First-principles data

amorphous indium-gallium oxide (1:5 In:Ga), Ga atom (bonded to 4 O; 3.67 Å from the defect) at an O vacancy with one H 3.0 Å away (charge -1; as H on metal; the missing O was bonded to 3 Ga; the metals nearest to the vacant site are Ga at 1.4 Å, Ga at 1.7 Å, Ga at 2.2 Å, Ga at 3.5 Å and Ga at 3.5 Å) / LAK on r2SCAN geometries (remark: such values missed their lab check; a learned potential made the glass; metals trap two of the electrons, and in HSE06 such forms are almost never as stable as charge +1; includes a lasting rearrangement of the glass) / ⁷¹Ga C_Q -12.3 MHz
amorphous gallium-zinc oxide (2:1 Ga:Zn), Ga atom (bonded to 4 O; 2.60 Å from the defect) at interstitial H (charge -1; as a hydroxyl; nearest metals Zn at 2.4 Å, Ga at 2.4 Å, Ga at 2.4 Å, Zn at 2.5 Å and Ga at 2.6 Å) / HSE06 on r2SCAN geometries (remark: such values missed their lab check; a learned potential made the glass; metals trap two of the electrons; includes a lasting rearrangement of the glass) / ⁷¹Ga C_Q -19.7 MHz
amorphous Ga-Zn oxide (Ga:Zn = 5:1), Ga atom (bonded to 4 O at 1.80 to 1.94 Å), defect-free, quenched sample 7 / r2SCAN meta-GGA (remark: such values missed their lab check; a learned potential made the glass) / ⁷¹Ga C_Q 24.7 MHz / asymmetry parameter of the nuclear quadrupole interaction 0.66
amorphous form of Ga2O3, Ga atom (bonded to 5 O; 2.59 Å from the defect) at interstitial H (charge -1; as a hydroxyl; nearest metals Ga at 2.4 Å, Ga at 2.5 Å, Ga at 2.6 Å, Ga at 2.6 Å and Ga at 2.9 Å) / r2SCAN meta-GGA (remark: such values missed their lab check; a learned potential made the glass; metals trap two of the electrons; includes a lasting rearrangement of the glass) / ⁷¹Ga C_Q 23.4 MHz / asymmetry parameter of the nuclear quadrupole interaction 0.18
amorphous indium-gallium oxide (1:2 In:Ga), Ga atom (bonded to 5 O; 3.91 Å from the defect) at an O vacancy (charge +2; the missing O was bonded to 3 In and 1 Ga; nearest metals In at 2.3 Å, In at 2.3 Å, Ga at 2.5 Å, In at 2.9 Å and Ga at 3.6 Å) / r2SCAN meta-GGA (remark: such values missed their lab check; a learned potential made the glass; includes a lasting rearrangement of the glass) / ⁷¹Ga C_Q -21.4 MHz / asymmetry parameter of the nuclear quadrupole interaction 0.19
amorphous In-Ga-Zn oxide (In:Ga:Zn = 3:2:1), Ga atom (bonded to 5 O; 3.70 Å from the defect) at an O vacancy holding one H (charge +1; as H on metal; the missing O was bonded to 2 In and 1 Ga; nearest metals Ga at 1.8 Å, In at 2.2 Å, In at 2.3 Å, In at 3.6 Å and Ga at 3.7 Å) / LAK on r2SCAN geometries (remark: such values missed their lab check; a learned potential made the glass) / ⁷¹Ga C_Q 15.7 MHz
amorphous multicomponent oxide with In, Ga and Zn cations in a mole ratio of 2:3:1, Ga atom (bonded to 4 O and 1 H; to 5 O without the defect; 1.85 Å from the defect) at an O vacancy holding two H (charge 0; as two H on metals; the missing O was bonded to 1 In and 2 Ga; nearest metals In at 1.9 Å, Ga at 2.0 Å, Ga at 2.5 Å, Ga at 3.2 Å and Ga at 3.6 Å) / r2SCAN meta-GGA (remark: such values missed their lab check; a learned potential made the glass; includes a lasting rearrangement of the glass) / ⁷¹Ga C_Q -14.9 MHz / asymmetry parameter of the nuclear quadrupole interaction 0.47
amorphous In-Ga-Zn oxide (In:Ga:Zn = 1:4:1), Ga atom (bonded to 4 O; 3.50 Å from the defect) at an O vacancy holding two H (charge 0; as two H on metals; the missing O was bonded to 2 Ga and 1 Zn; nearest metals Ga at 1.8 Å, Ga at 2.4 Å, Zn at 2.6 Å, Ga at 3.0 Å and Ga at 3.6 Å) / r2SCAN meta-GGA (remark: such values missed their lab check; a learned potential made the glass; includes a lasting rearrangement of the glass) / ⁷¹Ga C_Q 9.2 MHz / asymmetry parameter of the nuclear quadrupole interaction 0.35
amorphous multicomponent oxide with In, Ga and Zn cations in a mole ratio of 2:1:2, Ga atom (bonded to 5 O; 3.66 Å from the defect) at interstitial H (charge -1; as H on metal; nearest metals In at 1.8 Å, In at 2.2 Å, Ga at 2.7 Å, Zn at 2.8 Å and Ga at 2.9 Å) / HSE06 on r2SCAN geometries (remark: such values missed their lab check; a learned potential made the glass; usually not the lowest form at this charge) / ⁷¹Ga C_Q 10.3 MHz
amorphous Ga-Zn oxide (Ga:Zn = 1:2), Ga atom (bonded to 4 O; 3.40 Å from the defect) at an O vacancy holding one H (charge -1; as H on metal; the missing O was bonded to 2 Ga and 1 Zn; nearest metals Zn at 1.8 Å, Ga at 1.9 Å, Ga at 2.1 Å, Zn at 2.7 Å and Ga at 3.4 Å) / r2SCAN meta-GGA (remark: such values missed their lab check; a learned potential made the glass; metals trap two of the electrons, and in HSE06 such forms are almost never as stable as charge +1) / ⁷¹Ga C_Q -11.8 MHz / asymmetry parameter of the nuclear quadrupole interaction 0.80
amorphous form of InGaZnO4, Ga atom (bonded to 4 O; 3.54 Å from the defect) at an O vacancy (charge +2; the missing O was bonded to 1 In, 1 Ga and 2 Zn; nearest metals Zn at 2.2 Å, Zn at 2.4 Å, Ga at 2.5 Å, In at 2.6 Å and Ga at 3.5 Å) / HSE06 on r2SCAN geometries (remark: such values missed their lab check; a learned potential made the glass) / ⁷¹Ga C_Q -6.4 MHz
amorphous indium-gallium oxide (3:1 In:Ga), Ga atom (bonded to 4 O; to 5 O without the defect; 2.41 Å from the defect) at an O vacancy (charge +2; the missing O was bonded to 2 In and 2 Ga; nearest metals Ga at 2.3 Å, In at 2.3 Å, Ga at 2.4 Å, In at 2.6 Å and Ga at 3.4 Å) / HSE06 on r2SCAN geometries (remark: such values missed their lab check; a learned potential made the glass; includes a lasting rearrangement of the glass) / ⁷¹Ga C_Q 17.8 MHz